{"compound": "Y5MgZn4", "space_group": "P4/mmm", "method": "r2SCAN meta-GGA", "absorption of a small sphere in water (400 to 700 nm) [μm²/μm³]": 18, "absorption of a small sphere in water (700 to 1350 nm) [μm²/μm³]": 6.3}